DFT results

| Crystal | Symmetry | Method | Remark | Energy of mixing from Rb2NaScF6 and Cs2NaScF6 in the Fm-3m structure [meV/atom] |
|---|---|---|---|---|
| CsF$_{6}$NaRbSc | F-43m | HSE06 hybrid DFT | doubtful: it includes the strain energy of another functional's geometry | 3.005 |